DFT results

a pair of neutral O and La atoms in vacuum (lowest-lying state found, measured from the free-atom dissociation limit) was studied in scalar-relativistic r2SCAN (remark: not checked against measurements; r2SCAN's free La atom has a configuration that isn't the lowest in CCSD(T)), where its interaction energy (1.4 Å apart) equals -2.167 eV and its interaction energy (1.5 Å apart) equals -5.421 eV. an isolated pair of neutral Fe and Ge atoms (lowest electronic state found, relative to the separate atoms) was studied in scalar-relativistic Hartree-Fock (remark: not checked against measurements), where its interaction energy (2 Å apart) equals 0.787 eV. an isolated pair of neutral Ne and Cs atoms (lowest electronic state found, relative to the separate atoms) was studied in scalar-relativistic ωB97M-V (remark: not checked against measurements), where its interaction energy (2 Å apart) equals 2.813 eV, its interaction energy (2.2 Å apart) equals 1.351 eV, its interaction energy (2.4 Å apart) equals 0.636 eV, its interaction energy (2.6 Å apart) equals 0.298 eV, its interaction energy (2.8 Å apart) equals 0.142 eV and its interaction energy (3 Å apart) equals 0.073 eV. an isolated pair of neutral Mg and Cl atoms (lowest electronic state found, relative to the separate atoms) was studied in scalar-relativistic LDA (remark: not checked against measurements), where its interaction energy (1.5 Å apart) equals 4.557 eV, its interaction energy (1.6 Å apart) equals 1.318 eV, its interaction energy (1.8 Å apart) equals -2.175 eV and its interaction energy (2 Å apart) equals -3.463 eV. a pair of neutral V and I atoms in vacuum (lowest-lying state found, measured from the free-atom dissociation limit) was studied in scalar-relativistic ωB97M-V (remark: not checked against measurements), where its interaction energy (0.7 Å apart) equals 639.2 eV, its interaction energy (0.8 Å apart) equals 403.4 eV, its interaction energy (0.9 Å apart) equals 266.0 eV, its interaction energy (1 Å apart) equals 177.4 eV, its interaction energy (1.1 Å apart) equals 117.5 eV and its interaction energy (1.2 Å apart) equals 77.57 eV. Within scalar-relativistic CCSD(T), a pair of neutral Co and Tl atoms in vacuum (lowest-lying state found, measured from the free-atom dissociation limit) (remark: not checked against measurements; lacks spin-orbit coupling, which matters here) is found to have an interaction energy (2.2 Å apart) of -0.394 eV and an interaction energy (2.4 Å apart) of -1.029 eV. Within scalar-relativistic MP2, a pair of neutral Mg and W atoms in vacuum (lowest-lying state found, measured from the free-atom dissociation limit) (remark: not checked against measurements; lacks spin-orbit coupling, which matters here) is found to have an interaction energy (1.6 Å apart) of 11.01 eV, an interaction energy (1.8 Å apart) of 5.369 eV, an interaction energy (2 Å apart) of 2.253 eV, an interaction energy (2.2 Å apart) of 0.521 eV, an interaction energy (2.4 Å apart) of -0.286 eV and an interaction energy (2.6 Å apart) of -0.575 eV. a pair of neutral Mg and La atoms in vacuum (lowest-lying state found, measured from the free-atom dissociation limit) was studied in scalar-relativistic LDA (remark: not checked against measurements), where its interaction energy (1.2 Å apart) equals 60.81 eV, its interaction energy (1.3 Å apart) equals 43.95 eV, its interaction energy (1.4 Å apart) equals 31.12 eV, its interaction energy (1.5 Å apart) equals 21.93 eV, its interaction energy (1.6 Å apart) equals 15.28 eV and its interaction energy (1.8 Å apart) equals 7.507 eV. a pair of neutral B and Xe atoms in vacuum (lowest-lying state found, measured from the free-atom dissociation limit) was studied in scalar-relativistic PBE0 (remark: not checked against measurements), where its interaction energy (2.8 Å apart) equals 0.018 eV and its interaction energy (3 Å apart) equals -0.019 eV. a pair of neutral N and Tl atoms in vacuum (lowest-lying state found, measured from the free-atom dissociation limit) was studied in scalar-relativistic ωB97M-V (remark: not checked against measurements), where its interaction energy (0.5 Å apart) equals 902.3 eV, its interaction energy (0.6 Å apart) equals 501.9 eV and its interaction energy (0.7 Å apart) equals 288.7 eV. an isolated pair of neutral V and Rb atoms (lowest electronic state found, relative to the separate atoms) was studied in scalar-relativistic CCSD(T) (remark: not checked against measurements), where its interaction energy (1.4 Å apart) equals 25.34 eV, its interaction energy (1.5 Å apart) equals 17.19 eV, its interaction energy (1.6 Å apart) equals 11.62 eV and its interaction energy (1.8 Å apart) equals 5.305 eV. Within scalar-relativistic ωB97M-V, a pair of neutral Se and Te atoms in vacuum (lowest-lying state found, measured from the free-atom dissociation limit) (remark: not checked against measurements) is found to have an interaction energy (1.3 Å apart) of 59.62 eV, an interaction energy (1.4 Å apart) of 39.13 eV, an interaction energy (1.5 Å apart) of 24.93 eV, an interaction energy (1.6 Å apart) of 15.10 eV, an interaction energy (1.8 Å apart) of 3.825 eV and an interaction energy (2 Å apart) of -1.050 eV. Within scalar-relativistic CCSD(T), a pair of neutral Y and Ag atoms in vacuum (lowest-lying state found, measured from the free-atom dissociation limit) (remark: not checked against measurements) is found to have an interaction energy (0.4 Å apart) of 5219.6 eV, an interaction energy (0.45 Å apart) of 3674.0 eV, an interaction energy (0.5 Å apart) of 2668.5 eV, an interaction energy (0.6 Å apart) of 1523.0 eV, an interaction energy (0.7 Å apart) of 914.4 eV and an interaction energy (0.8 Å apart) of 547.7 eV. a pair of neutral Al and Sc atoms in vacuum (lowest-lying state found, measured from the free-atom dissociation limit) was studied in scalar-relativistic CCSD(T) (remark: not checked against measurements), where its interaction energy (1.6 Å apart) equals 6.988 eV, its interaction energy (1.8 Å apart) equals 3.556 eV, its interaction energy (2 Å apart) equals 1.557 eV, its interaction energy (2.2 Å apart) equals 0.293 eV and its interaction energy (2.4 Å apart) equals -0.523 eV. Within scalar-relativistic CCSD(T), an isolated pair of neutral Ti and Au atoms (lowest electronic state found, relative to the separate atoms) (remark: not checked against measurements) is found to have an interaction energy (1 Å apart) of 157.2 eV, an interaction energy (1.1 Å apart) of 98.98 eV, an interaction energy (1.2 Å apart) of 62.84 eV, an interaction energy (1.3 Å apart) of 40.18 eV, an interaction energy (1.4 Å apart) of 25.53 eV and an interaction energy (1.5 Å apart) of 16.12 eV. Within scalar-relativistic LDA, a pair of neutral Be and Cs atoms in vacuum (lowest-lying state found, measured from the free-atom dissociation limit) (remark: not checked against measurements) is found to have an interaction energy (1.5 Å apart) of 10.07 eV, an interaction energy (1.6 Å apart) of 7.256 eV, an interaction energy (1.8 Å apart) of 4.111 eV, an interaction energy (2 Å apart) of 2.576 eV, an interaction energy (2.2 Å apart) of 1.442 eV and an interaction energy (2.4 Å apart) of 0.727 eV. an isolated pair of neutral Ge and Bi atoms (lowest electronic state found, relative to the separate atoms) was studied in scalar-relativistic Hartree-Fock (remark: not checked against measurements; lacks spin-orbit coupling, which matters here), where its interaction energy (1.1 Å apart) equals 145.3 eV, its interaction energy (1.2 Å apart) equals 93.51 eV, its interaction energy (1.3 Å apart) equals 61.12 eV, its interaction energy (1.4 Å apart) equals 40.33 eV, its interaction energy (1.5 Å apart) equals 26.65 eV and its interaction energy (1.6 Å apart) equals 17.51 eV. Within scalar-relativistic Hartree-Fock, a pair of neutral Cr and Se atoms in vacuum (lowest-lying state found, measured from the free-atom dissociation limit) (remark: not checked against measurements) is found to have an interaction energy (2 Å apart) of 0.455 eV. a pair of neutral Tc and Cs atoms in vacuum (lowest-lying state found, measured from the free-atom dissociation limit) was studied in scalar-relativistic ωB97M-V (remark: not checked against measurements), where its interaction energy (0.8 Å apart) equals 659.2 eV, its interaction energy (0.9 Å apart) equals 419.8 eV, its interaction energy (1 Å apart) equals 273.9 eV, its interaction energy (1.1 Å apart) equals 179.0 eV, its interaction energy (1.2 Å apart) equals 118.5 eV and its interaction energy (1.3 Å apart) equals 78.54 eV. a pair of neutral Na and Lu atoms in vacuum (lowest-lying state found, measured from the free-atom dissociation limit) was studied in scalar-relativistic Hartree-Fock (remark: not checked against measurements), where its interaction energy (0.25 Å apart) equals 7467.2 eV, its interaction energy (0.3 Å apart) equals 4796.0 eV, its interaction energy (0.35 Å apart) equals 3170.1 eV, its interaction energy (0.4 Å apart) equals 2182.8 eV, its interaction energy (0.45 Å apart) equals 1555.5 eV and its interaction energy (0.5 Å apart) equals 1133.2 eV. a pair of neutral Rb and Ir atoms in vacuum (lowest-lying state found, measured from the free-atom dissociation limit) was studied in scalar-relativistic PBE0 (remark: not checked against measurements; lacks spin-orbit coupling, which matters here), where its interaction energy (1.1 Å apart) equals 142.0 eV, its interaction energy (1.2 Å apart) equals 88.99 eV, its interaction energy (1.3 Å apart) equals 55.80 eV, its interaction energy (1.4 Å apart) equals 34.68 eV, its interaction energy (1.5 Å apart) equals 21.16 eV and its interaction energy (1.6 Å apart) equals 12.53 eV. a pair of neutral Cu and W atoms in vacuum (lowest-lying state found, measured from the free-atom dissociation limit) was studied in scalar-relativistic MP2 (remark: not checked against measurements), where its interaction energy (0.35 Å apart) equals 7598.4 eV, its interaction energy (0.7 Å apart) equals 737.2 eV, its interaction energy (0.8 Å apart) equals 413.1 eV and its interaction energy (0.9 Å apart) equals 241.6 eV. Within scalar-relativistic ωB97M-V, a pair of neutral Mn and Ni atoms in vacuum (lowest-lying state found, measured from the free-atom dissociation limit) (remark: not checked against measurements) is found to have an interaction energy (2 Å apart) of -0.122 eV. Within scalar-relativistic LDA, a pair of neutral Rb and Re atoms in vacuum (lowest-lying state found, measured from the free-atom dissociation limit) (remark: not checked against measurements; lacks spin-orbit coupling, which matters here) is found to have an interaction energy (3 Å apart) of -0.832 eV. Within scalar-relativistic MP2, a pair of neutral N and Ca atoms in vacuum (lowest-lying state found, measured from the free-atom dissociation limit) (remark: not checked against measurements) is found to have an interaction energy (0.35 Å apart) of 922.4 eV, an interaction energy (0.4 Å apart) of 669.3 eV, an interaction energy (0.45 Å apart) of 502.4 eV, an interaction energy (0.6 Å apart) of 220.8 eV, an interaction energy (0.7 Å apart) of 124.1 eV and an interaction energy (0.8 Å apart) of 70.24 eV. Within scalar-relativistic r2SCAN, a pair of neutral Ru and Cs atoms in vacuum (lowest-lying state found, measured from the free-atom dissociation limit) (remark: not checked against measurements) is found to have an interaction energy (0.35 Å apart) of 8994.3 eV, an interaction energy (0.4 Å apart) of 6216.1 eV, an interaction energy (0.45 Å apart) of 4492.6 eV, an interaction energy (0.5 Å apart) of 3334.9 eV, an interaction energy (0.6 Å apart) of 1896.9 eV and an interaction energy (0.7 Å apart) of 1097.3 eV. a pair of neutral S and In atoms in vacuum (lowest-lying state found, measured from the free-atom dissociation limit) was studied in scalar-relativistic Hartree-Fock (remark: not checked against measurements), where its interaction energy (1.3 Å apart) equals 35.50 eV, its interaction energy (1.4 Å apart) equals 23.32 eV, its interaction energy (1.5 Å apart) equals 14.79 eV, its interaction energy (1.6 Å apart) equals 8.845 eV, its interaction energy (1.8 Å apart) equals 2.083 eV and its interaction energy (2 Å apart) equals -0.665 eV. Within scalar-relativistic CCSD(T), a pair of neutral Li and F atoms in vacuum (lowest-lying state found, measured from the free-atom dissociation limit) (remark: not checked against measurements) is found to have an interaction energy (0.9 Å apart) of 8.457 eV, an interaction energy (1 Å apart) of 2.185 eV, an interaction energy (1.1 Å apart) of -1.582 eV and an interaction energy (1.2 Å apart) of -3.775 eV. a pair of neutral Sc and Zr atoms in vacuum (lowest-lying state found, measured from the free-atom dissociation limit) was studied in scalar-relativistic ωB97M-V (remark: not checked against measurements), where its interaction energy (1.2 Å apart) equals 51.31 eV, its interaction energy (1.3 Å apart) equals 32.89 eV, its interaction energy (1.4 Å apart) equals 20.74 eV, its interaction energy (1.5 Å apart) equals 12.48 eV, its interaction energy (1.6 Å apart) equals 7.098 eV and its interaction energy (1.8 Å apart) equals 1.680 eV. an isolated pair of neutral Te atoms (lowest electronic state found, relative to the separate atoms) was studied in scalar-relativistic ωB97M-V (remark: not checked against measurements), where its interaction energy (0.35 Å apart) equals 9777.5 eV, its interaction energy (0.4 Å apart) equals 6861.3 eV, its interaction energy (0.45 Å apart) equals 4962.6 eV, its interaction energy (0.5 Å apart) equals 3672.8 eV, its interaction energy (0.6 Å apart) equals 2071.6 eV and its interaction energy (0.7 Å apart) equals 1227.2 eV. an isolated pair of neutral B and Fe atoms (lowest electronic state found, relative to the separate atoms) was studied in scalar-relativistic LDA (remark: not checked against measurements), where its interaction energy (0.8 Å apart) equals 44.69 eV, its interaction energy (0.9 Å apart) equals 23.72 eV, its interaction energy (1 Å apart) equals 11.54 eV, its interaction energy (1.1 Å apart) equals 4.554 eV, its interaction energy (1.2 Å apart) equals 0.441 eV and its interaction energy (1.3 Å apart) equals -1.961 eV. Within scalar-relativistic ωB97M-V, a pair of neutral Sc and Au atoms in vacuum (lowest-lying state found, measured from the free-atom dissociation limit) (remark: not checked against measurements) is found to have an interaction energy (0.7 Å apart) of 708.0 eV, an interaction energy (0.8 Å apart) of 414.4 eV, an interaction energy (0.9 Å apart) of 250.6 eV, an interaction energy (1 Å apart) of 155.8 eV, an interaction energy (1.1 Å apart) of 98.56 eV and an interaction energy (1.2 Å apart) of 62.88 eV.